ScTaIn2As2 [F222] by PBEsol+SOC → density of states within about 0.2 eV of the Fermi energy 0.473 states/eV per atom
HfTiSi4 [Amm2] by AM05 → density of states within about 0.2 eV of the Fermi energy 0.234 states/eV per atom
Mo₃TiN₄ [P-6m2] by PBEsol → density of states within about 0.2 eV of the Fermi energy 0.443 states/eV per atom
Sc [Fm-3m] by r2SCAN → density of states within about 0.2 eV of the Fermi energy 1.917 states/eV per atom, average Fermi velocity 2.804 10⁵ m/s, G_VRH 18.04 GPa, Hill-averaged Young's modulus 48.46 GPa, single-crystal elastic constant C11 62.41 GPa, single-crystal elastic constant C12 45.97 GPa; vs lab value: Sc (hexagonal, P63/mmc): Young's modulus = 74.4 GPa; Sc (α, close-packed hexagonal, P63/mmc): shear modulus = 29.1 GPa (300 K)
Zn₂Ca [P6/mmm], +2% biaxial strain in the (0001) plane, other dimensions held by r2SCAN → density of states within about 0.2 eV of the Fermi energy 0.627 states/eV per atom, average Fermi velocity 6.193 10⁵ m/s, ⟨σ_∥⟩ (tension positive) 2.273 GPa
Sn₂CuAg₂Ni₃ [Pm], +1% biaxial strain in the (010) plane by RPBE → density of states within about 0.2 eV of the Fermi energy 0.494 states/eV per atom
InBaAs [I4₁md] by PBE → density of states within about 0.2 eV of the Fermi energy 0.350 states/eV per atom
TeMoO6 [P4/mmm], at 1.5 GPa by MS2 (remark: doubtful: the average over energy may be far from the value at the Fermi level itself, and can even change the other way) → density of states within about 0.2 eV of the Fermi energy 0.062 states/eV per atom
L12 GaNi₃ by PBEsol → density of states within about 0.2 eV of the Fermi energy 0.948 states/eV per atom, average Fermi velocity 2.329 10⁵ m/s, spin polarization near the Fermi level -38.80 %, maximum site-projected spin moment 0.257 μB
HfTa2C2Si [P3m1] by PBE → density of states within about 0.2 eV of the Fermi energy 0.411 states/eV per atom
Si₃CGe₂ [P3m1], at 4 GPa by PBEsol → density of states within about 0.2 eV of the Fermi energy 0.166 states/eV per atom
AlVC2 [P3m1] by TPSS → density of states within about 0.2 eV of the Fermi energy 0.212 states/eV per atom
NbZrHfSe₆, sheet, +0.75% biaxial strain in its plane by revPBE (remark: doubtful) → density of states within about 0.2 eV of the Fermi energy 0.522 states/eV per atom
MnRu2Co [Imm2] by optB88-vdW → density of states within about 0.2 eV of the Fermi energy 1.246 states/eV per atom, average Fermi velocity 2.558 10⁵ m/s, spin polarization near the Fermi level 2.60 %, maximum site-projected spin moment 2.719 μB
MoWN₂ [P-3m1] by PW91 → density of states within about 0.2 eV of the Fermi energy 0.451 states/eV per atom, average Fermi velocity 7.178 10⁵ m/s
SnSi₃C₂Ge₂ [Cm], -0.5% biaxial strain in the (001) plane by r2SCAN → density of states within about 0.2 eV of the Fermi energy 0.037 states/eV per atom, total energy per atom referenced to zero strain 0.670 meV/atom, ⟨σ_∥⟩ (tension positive) -1.130 GPa
ZrNbO₄ [P-4m2] by LDA → density of states within about 0.2 eV of the Fermi energy 0.621 states/eV per atom
Pd₂GeSi [P4mm], +1.5% shear strain between [110] and [001] by PBEsol → density of states within about 0.2 eV of the Fermi energy 0.244 states/eV per atom, average Fermi velocity 7.361 10⁵ m/s, total energy per atom referenced to zero strain 0.788 meV/atom, shear stress σ_s 1.124 GPa
C15 Cr₂Zr by LDA → density of states within about 0.2 eV of the Fermi energy 0.668 states/eV per atom
ZrPbTe₃ [P6₃/mmc] by r2SCAN (remark: doubtful) → density of states within about 0.2 eV of the Fermi energy 0.402 states/eV per atom
VWB₂ [Pmm2], on the lattice of WVC2 by PBE → density of states within about 0.2 eV of the Fermi energy 0.875 states/eV per atom, average Fermi velocity 2.747 10⁵ m/s
TiZrNbO₆ [P3m1] by PBE → density of states within about 0.2 eV of the Fermi energy 0.464 states/eV per atom, spin polarization near the Fermi level 99.17 %, maximum site-projected spin moment 0.478 μB
CuMnVTi [P4mm] by PBE → density of states within about 0.2 eV of the Fermi energy 1.066 states/eV per atom, average Fermi velocity 2.217 10⁵ m/s
NiCoGeSi [P2₁] by r2SCAN → density of states within about 0.2 eV of the Fermi energy 0.416 states/eV per atom